Simulation summary

Within optB88-vdW//rev-vdW-DF2, Mo(CH$_2$CHCH$_2$)$_4$(g) + 12 O$_2$(g) → Mo(s) + 12 CO$_2$(g) + 10 H$_2$(g) (remark: this method missed its lab check, putting depositions too far uphill) is found to have a ΔE$_{el}$ for the reaction of -48.01 eV, a ΔG$_{rxn}$ (200 °C, each gas at 1 bar) of -54.58 eV, a ΔG$_{rxn}$ (300 °C, each gas at 1 bar) of -55.64 eV and a ΔG$_{rxn}$ (400 °C, each gas at 1 bar) of -56.73 eV.